First-principles data

Task: estimate the r2SCAN+U result for rhombohedral KIn2PuI6 (R3, No. 146).
Answer: Pu-site μ_spin magnitude (incl. SOC) 4.76 Bohr magnetons and total spin moment (SOC included) 4.86 μB per formula unit